Formula	Space group	Functional	Result
Ce₂Fe₁₂Co₅	R3̄m	r2SCAN	ρλ product along the least favorable axis 18.4 ×10⁻¹⁶ Ω m²; spin polarisation of the current 77 %
Tb3Pd7P4	C2/m	r2SCAN	ρλ product along the least favorable axis 37.0 ×10⁻¹⁶ Ω m²
Mg₄RhIrSn₂	P6̄m2	r2SCAN	ρλ product along the least favorable axis 38.7 ×10⁻¹⁶ Ω m²
ThCoGe	Cmcm	r2SCAN	ρλ product along the least favorable axis 23.9 ×10⁻¹⁶ Ω m²; spin polarisation of the current -23 %
CaNi2Ge	Pmmn	r2SCAN	ρλ product along the least favorable axis 100 ×10⁻¹⁶ Ω m²
Sc₃MgCo	P2₁/m	r2SCAN	ρλ product along the least favorable axis 38.0 ×10⁻¹⁶ Ω m²; spin polarisation of the current 33 %
HfPt₉Al₂	P4/mmm	r2SCAN	ρλ product along the least favorable axis 18.6 ×10⁻¹⁶ Ω m²
La2ScMgO	P4/mmm	r2SCAN	ρλ product along the least favorable axis 17.8 ×10⁻¹⁶ Ω m²
Ta₂V₁₁	R3̄m	r2SCAN	ρλ product along the least favorable axis 22.2 ×10⁻¹⁶ Ω m²; spin polarisation of the current -12 %
TaRh2	C2/m	r2SCAN	ρλ product along the least favorable axis 18.3 ×10⁻¹⁶ Ω m²
Pd₅ZnAs	P4/mmm	r2SCAN	ρλ product along the least favorable axis 17.7 ×10⁻¹⁶ Ω m²
LaYIn₂	Pmmm	r2SCAN	ρλ product along the least favorable axis 37.7 ×10⁻¹⁶ Ω m²
Hf₃Ti₂Ge₃	P6₃/mcm	r2SCAN	ρλ product along the least favorable axis 30.8 ×10⁻¹⁶ Ω m²
TmFe₂Ge₂	I4/mmm	r2SCAN	ρλ product along the least favorable axis 20.5 ×10⁻¹⁶ Ω m²; spin polarisation of the current 65 %
Ca₃Ag₉Al₂	Immm	r2SCAN	ρλ product along the least favorable axis 23.8 ×10⁻¹⁶ Ω m²
ZrPtGe	Pnma	r2SCAN	ρλ product along the least favorable axis 228 ×10⁻¹⁶ Ω m²